Calculated properties

Mg2PdPt4Zn3 in P4mm
functional: DFT (r2SCAN)
enthalpy of formation: -0.75 eV per atom

ruthenium aluminum germanide (Ru2Al2Ge) in No. 164
functional: DFT (r2SCAN)
enthalpy of formation: -0.41 eV per atom

RbSeO2F in No. 9
functional: DFT (r2SCAN)
enthalpy of formation: -1.65 eV per atom

Bi2GeI2 in No. 166
functional: rev-vdW-DF2
enthalpy of formation: -0.16 eV per atom